Q: What does GGA-PBEsol give for the BaSi₂(101̄1) surface [P6/mmm] (film thickness 14.5 Å) (remark: doubtful: the reference from which the result counts may be unsound)?
A: The surface energy is 0.49 J m-2.

Q: What does r²SCAN give for the scheelite-type RbReO₄(001) surface (film thickness 9.7 Å)?
A: The surface energy is 0.18 J m-2.

Task: estimate the r2SCAN+SOC result for the BaAgZn₂(112̄0) surface [R3m] (film thickness 9.0 Å).
Answer: surface energy 0.70 J m-2

Q: What does r²SCAN give for the Fe₃As(0001) surface [P6₃/mmc] (film thickness 10.5 Å)?
A: The surface energy is 1.35 J m-2.